DFT results

Within r2SCAN+rVV10, Ni(111) in contact with Pd2Si(10−11) (Fe2P type) is found to have a metal–substrate distance of 1.89 angstrom.

Within r2SCAN+rVV10, Zn(0001) in contact with WO3(001) (monoclinic tungsten trioxide type) is found to have a metal–substrate distance of 2.18 angstrom.

Ni(001) in contact with Al2O3(11−20) (corundum structure) was studied in r2SCAN+rVV10, where its metal–substrate distance equals 1.62 angstrom.

Within r2SCAN+rVV10, CuAu(101) on In2O3(0001) (corundum structure) is found to have a metal–substrate distance of 2.06 angstrom.

Mo(110) in contact with Pt2Si(101) (ThH2 type) was studied in r2SCAN+rVV10, where its metal–substrate distance equals 2.17 angstrom.

Within r2SCAN+rVV10, Ag(001) in contact with SrO(001) (rock salt type) is found to have a metal–substrate distance of 2.75 angstrom.

Sb(0001) on Pt2Si(112) (ThH2 structure) was studied in r2SCAN+rVV10, where its metal–substrate distance equals 2.48 angstrom.

Within r2SCAN+rVV10, Ru(0001) in contact with BeO(11−20) (wurtzite type) is found to have a metal–substrate distance of 2.25 angstrom.

La(111) in contact with NiSi(210) (MnP type) was studied in r2SCAN+rVV10, where its metal–substrate distance equals 1.66 angstrom.

Within r2SCAN+rVV10, Ir(001) on GeO2(110) (rutile structure) is found to have a metal–substrate distance of 1.78 angstrom.

Within r2SCAN+rVV10, Ta(110) on Ni2Si(100) (Co2Si structure) is found to have a metal–substrate distance of 1.75 angstrom.

Ir(001) on B-ended MgB2(0001) (aluminium diboride structure) was studied in r2SCAN+rVV10, where its metal–substrate distance equals 1.82 angstrom.